DFT results

Cd_In at the ISF on the (111) plane in InSb in F-43m, No. 216 (charge state -1, relative to its bulk site on the lower-energy side of the polar fault) was studied in HSE06 on r2SCAN geometries (VASP) (remark: not checked against measurements; uncertain by about 0.005 eV from the potential step across the fault), where its site energy (0.5 Å from the fault's middle towards the cation face, in hexagonal stacking) equals 0.007 eV and its site energy (3.3 Å from the fault's middle towards the anion face, in hexagonal stacking) equals -0.006 eV. The removal of one surface atom as H2O(g) on fluorinated monoclinic ZrO2(001) with 7.5 bridging F/nm², after adsorption of 7.5 HF/nm² (1.07 nm² supercell) was studied in r2SCAN+rVV10 (remark: not checked against measurements; a rebuilt layer, which a real surface needn't reach; an upper bound), where its removal energy (at the easiest site found, with any ligands taken from the surface) equals 1.14 eV. Within PBEsol ΔSCF on r2SCAN+rVV10 geometries, a surface Ru atom (bonded to O and 9 Ru, and to Cl of the adsorbate; 1.1 Å below the adsorbate-free surface's top heavy atom; one of 2 alike) beside intact adsorbed ZrCl4 on Ru(0001)-p(2×2)-O (θ = 1/4, hcp sites) (adsorbed at a surface density of 0.99 × 10¹⁴ per cm²) (remark: its lab check passed, but had no case like this) is found to have a core-level Ru 3d5/2 binding energy (from the Fermi level, calibrated to one measured line) of 280.07 eV and a core-level Ru 3d5/2 binding-energy shift (relative to the substrate's own line) of 0.08 eV. the second transition state in the aqueous cleavage of the Si-H bond of Si(GeH3)(SiH3)(OH)-H (a cluster model of SiGe) by HF (3 further explicit waters, etchant at 1 mol/L, associative path; at this point: Si-H breaks and H transfer) was studied in B3LYP-D4/C-PCM, where its Si-H distance (bond to the leaving group) equals 1.805 Å and its magnitude of the imaginary frequency equals 966 cm-1. V_O containing one H in amorphous In_1Ga_1Zn_2O_x (averaged across sites) was studied in r2SCAN + transition-state theory (remark: a learned potential made the glass; not checked against measurements), where its log10 of the lowest-barrier hop's rate per second (charge +1, from H on metal to a hydroxyl, at 100 °C) equals -1.2, its log10 of the lowest-barrier hop's rate per second (charge +1, from H on metal to a hydroxyl, at 250 °C) equals 2.9 and its log10 of the lowest-barrier hop's rate per second (charge +1, from H on metal to a hydroxyl, at 400 °C) equals 5.2. One CO molecule in SiOCN (amorphous, 11 at% H, model formula Si40O40N18C10H14) (at one cell's bottleneck, in a ring of 9 Si, 2 C, 4 N and 3 O atoms, centred 1.94 Å from the nearest atom of the undisturbed glass, closest contact C to H 2.32 Å) was studied in r2SCAN+rVV10 (remark: the glass is a bond-switching model; for the intact gas, which may also react with the glass), where its length of the hop over the barrier equals 4.9 Å, its largest net move of an atom of the glass in the hop over the barrier equals 0.5 Å, its barrier of that single hop from its shallower side (at coarser settings) equals 0.33 eV and its barrier of that single hop from its deeper side (at coarser settings) equals 1.07 eV. wurtzite Al0.75Sc0.25N with La on 16.7% of the cation sites ((0001) film at +3% biaxial strain, one quasi-random Al28Sc12La8N48 cell, lowest unconstrained path found for polarization reversal in 48 formula units) was studied in HSE06 on r2SCAN+rVV10 geometries, where its computed band gap (at the transition state) equals 3.27 eV. Within r²SCAN, a single N-for-O substitution in a low-density model of amorphous InGaZnO4 at 5.24 g/cm³ (remark: a learned potential made the glass; not checked against measurements, and a related check on crystals missed) is found to have a standard deviation over sites of the reaction energy of filling the O vacancy (from ½N2, charge 0 when empty and -1 when filled, Fermi level at the conduction band minimum) of 0.51 eV and a standard deviation over sites of the reaction energy of filling the O vacancy (from ½N2, charge +2 when empty and -1 when filled, Fermi level at the conduction band minimum) of 0.56 eV. interstitial O in a stack of monoclinic HfO2(010) between TiN(001) electrodes with 7.5 more O per nm² (in the electrode's outer plane at interface 2, 9.4×10¹³ per cm²) was studied in LAK (remark: one site in one model; the defect moves or rebonds away from this site; includes a wider rearrangement of the stack; only its sign was checked against measurements), where its shift of the electron barrier (positive if the effective work function rises) equals -0.01 eV. Within rev-vdW-DF2, gaseous Ga2(C11H19N2)(OMe)(Me)4 (C11H19N2 has SMILES CC(C)(C)c1cc(C(C)(C)C)[n-]n1) (from the crystal with space group P21/c, 4 formula units per primitive cell) is found to have a dipole moment of 1.41 D, a mean Ga-N bond length of 2.032 Å, a mean Ga-O bond length of 1.965 Å and a mean Ga-C bond length of 1.976 Å. An In atom (neighbours O at 2.05, 2.15, 2.17, 2.21 and 2.21 Å; nearest metal Ga at 2.96 Å; 4.2 Å from the defect) at an O vacancy (charge +1; the missing O was bonded to 2 In and 1 Ga; nearest metals In at 2.0 Å, In at 3.0 Å, Ga at 3.1 Å, Ga at 3.2 Å and Ga at 3.3 Å) in a-InGaO (In:Ga = 1:1) was studied in r²SCAN (remark: not checked against measurements; a learned potential made the glass; this method's Ga and In couplings were 30 to 70% too small in two measured radicals; the isotropic part lacks core polarization; this form is never the stable one in HSE06), where its isotropic ¹¹⁵In hyperfine coupling equals 66.5 MHz, its principal ¹¹⁵In hyperfine value (smallest in size) equals 65.0 MHz, its principal ¹¹⁵In hyperfine value (middle in size) equals 65.1 MHz and its principal ¹¹⁵In hyperfine value (largest in size) equals 69.5 MHz. The reaction O-H* + Ti(NMe2)4 → O-Ti(NMe2)3* + HNMe2 (Ti(NMe2)4 = tetrakis(dimethylamido)titanium) on Cu2O(100) with 5.6 bridging OH per 100 Å² (model for the native oxide on copper) (surface cell area 1.43 nm²) was studied in rev-vdW-DF2//r2SCAN+rVV10 (remark: not checked against measurements), where its reaction energy (from the separated reactants to the adsorbed products) equals -1.35 eV, its reaction energy (from the separated reactants to the separated products) equals -1.39 eV and its desorption energy of the gaseous product equals -0.04 eV. gaseous Mo(acac)2 (name: bis(acetylacetonato)molybdenum) was studied in binary-encounter-Bethe (BEB) theory on Hartree-Fock orbitals with an ωB97M-V threshold (remark: not checked against measurements; Hartree-Fock's electronic state may differ from DFT's), where its total electron-impact ionization cross section at 8 eV equals 0.204 Å², its total electron-impact ionization cross section at 10 eV equals 0.881 Å², its total electron-impact ionization cross section at 12 eV equals 2.09 Å², its total electron-impact ionization cross section at 15 eV equals 4.44 Å², its total electron-impact ionization cross section at 20 eV equals 10.7 Å² and its total electron-impact ionization cross section at 30 eV equals 20.8 Å². A Ga atom (bonded to 4 O; 3.08 Å from the defect) at an O vacancy holding one H (charge -1; as H on metal; the missing O was bonded to 1 In, 2 Ga and 1 Zn; nearest metals Ga at 1.6 Å, In at 1.8 Å, Ga at 2.1 Å, Zn at 2.6 Å and Zn at 3.6 Å) in amorphous oxide with a metal composition of In:Ga:Zn = 1:2:1 was studied in LAK on r2SCAN geometries (remark: such values missed their lab check; a learned potential made the glass; metals trap two of the electrons, and in HSE06 such forms are almost never as stable as charge +1), where its quadrupole coupling C_Q of ⁷¹Ga equals 18.1 MHz. phosphorus-doped 2H-MoS2 (P63/mmc) at a doping concentration of 2.3×10²¹ cm⁻³ (6.25% of S sites) (non-SOC calculation, bulk layered phase, ordered array of charge-neutral dopants, undoped lattice constants from r2SCAN+rVV10) was studied in HSE06 on r2SCAN+rVV10 geometries (remark: not checked against measurements), where its energy of the conduction valley at K relative to the band edge (undoped host) equals 0.002 eV and its change on doping in the energy of the conduction valley at K relative to the band edge equals 0.027 eV. A C atom (bonded to H, C and N; one of 2 alike) of intact adsorbed 1,3-dimethylimidazol-2-ylidene on a-HfO2 functionalized with OH at 6.7 groups/nm² (adsorbed at a surface density of 0.84 × 10¹⁴ per cm²) was studied in r2SCAN ΔSCF on r2SCAN+rVV10 geometries (remark: its lab check passed, but had no case like this; one small patch, and a learned potential made the glass), where its core-level C 1s binding energy (from the vacuum level of the adsorbate-free surface, calibrated to one measured line) equals 290.74 eV. Within PBEsol at r2SCAN's lattice, O on the N site (O_N) in Si2N2O in Cmc21, No. 36 (q = +1, point group C1) is found to have a mean distance from O to 3 Si neighbours (for the defect's O) of 1.786 Å. The mean line of the regular C atoms inside the 3C-SiC in a stack of SiO2 on 3C-SiC(001) was studied in HSE06 ΔSCF (remark: one small model of the interface), where its core-level C 1s binding energy (from the valence band maximum of 3C-SiC, calibrated to one measured line) equals 281.45 eV. Within ωB97M(2) with measured sublimation enthalpies and rev-vdW-DF2's formation energy of the solid, the reaction Nb(CH3)3Cl2(g) + Si3H8(g) → NbSi2(s) + SiCl2(g) + 5/2 H2(g) + 3 CH4(g) (remark: the same calculation in ωB97M-V missed its lab check) is found to have a reaction enthalpy at 298 K of -4.16 eV. The reaction HfCp(NMe2)3 → C11H22HfN3* + H* (by C-H scission; HfCp(NMe2)3 = (cyclopentadienyl)tris(dimethylamido)hafnium) at a full inhibitor layer of hexafluoroacetylacetone (enol) (bound by Hhfac → C5HO2F6* + ½ H2; 2.7 per nm²), less one molecule per cell, on bare Cu(111) surface (at a gas pressure of 10 Pa, in a 1.48 nm² simulation cell) was studied in transition-state theory on optB88-vdW//r2SCAN+rVV10 (remark: not checked against measurements; a product has no bond to the surface, and might desorb; an unconfirmed saddle; the inhibitors move aside, over an unknown barrier; with estimated vibrations), where its log10 of the reverse rate constant in s⁻¹ (250 °C) equals 9.1. HCl* ⟶ Cl* + H* at the Si-terminated RhSi(011) surface (MnP structure, lattice constants b < a < c) was studied in RPBE//rev-vdW-DF2, where its activation barrier from the adsorbed reactant equals 0.13 eV and its energy of the transition state relative to the gas-phase reactant equals 0.14 eV. orthorhombic Ta3N5 was studied in rev-vdW-DF2 (remark: on a k-mesh that can miss the band edges), where its computed band gap equals 1.24 eV. wurtzite Al0.75Sc0.25N with 8.33% B on the cation sublattice ((0001) growth plane, -2% biaxial strain, one quasi-random Al32Sc12B4N48 simulation cell, free of domain walls) was studied in r2SCAN+rVV10 (remark: this method missed its lab check), where its piezoelectric constant d33,f of a clamped film (along its normal) equals 5.82 pm/V. The etch step *Re + *F → ReF(g) (the Re is an adatom, and takes F from the terrace) on Re(0001) with 1.0 F/nm² on the terrace (1.05 nm² supercell) was studied in r2SCAN+rVV10 (remark: the open-shell product is less sure), where its zero-point correction to the reaction energy (to the separated products) equals -0.04 eV.